## KAu<sub>3</sub>S<sub>2</sub> in C2/m
PET-MAD-S 1.6 (machine-learned potential) results
formation energy per atom: -0.41 eV/atom

## TaO2Br in P4/mmm
DFT (PBEsol) results
remark: doubtful: it includes the strain energy of another functional's geometry
formation energy per atom: -2.17 eV/atom

## germanium dioxide in R32
DFT (PBE) results
formation energy per atom: -1.56 eV/atom
observed: GeO2 (phase not stated): formation enthalpy = -580 kJ/mol (298 K)

## TaSn2S4Se2 in P3m1
PBE+D3(BJ) results
formation energy per atom: -0.62 eV/atom

## Si<sub>3</sub>Ge<sub>5</sub> in P3m1
DFT (PBE) results
formation energy per atom: 0.03 eV/atom

## PtRuGeSi in Pm
DFT (PBE) results
formation energy per atom: -0.47 eV/atom

## Li<sub>6</sub>CdCl<sub>8</sub> in Fm-3m
DFT (PBE) results
remark: doubtful: it includes the strain energy of another functional's geometry
formation energy per atom: -1.67 eV/atom

## Mg<sub>10</sub>Al<sub>3</sub>Sn in Cm
DFT (PBE) results
formation energy per atom: -0.03 eV/atom

## SnGe<sub>5</sub>Si<sub>2</sub> in P3m1
PW91 results
formation energy per atom: 0.06 eV/atom

## VInP2I2 in P-6m2
vdW-DF-cx results
formation energy per atom: -0.38 eV/atom

## Zn<sub>3</sub>PbSSe<sub>2</sub>Te in Pm
rSCAN results
remark: doubtful: it includes the strain energy of another functional's geometry
formation energy per atom: -0.62 eV/atom

## Ge<sub>2</sub>VSbSe<sub>5</sub> in P3m1
DFT-LDA results
formation energy per atom: -0.29 eV/atom

## Ru<sub>4</sub>GeSi<sub>3</sub> in P2<sub>1</sub>
SevenNet-l3i5 (machine-learned potential) results
formation energy per atom: -0.55 eV/atom

## Al<sub>4</sub>Ga<sub>3</sub>As<sub>7</sub> in R3m, R3m-ordered, unlike-pair fraction 14%
PET-OMat-S (machine-learned potential) results
formation energy per atom: -0.42 eV/atom

## B<sub>3</sub>V<sub>3</sub>N<sub>8</sub> in Pm
PET-OMat-S+D3(BJ) (machine-learned potential) results
formation energy per atom: -0.58 eV/atom

## La<sub>2</sub>Sc<sub>2</sub>Si<sub>3</sub> in P-6m2
DFT (PBE) results
formation energy per atom: -0.35 eV/atom